Calculated properties

Within HSE, VNiCl4I2 (space group C2/m) (remark: doubtful: it includes the strain energy of another functional's geometry) is found to have an energy of formation of -1.06 eV/atom.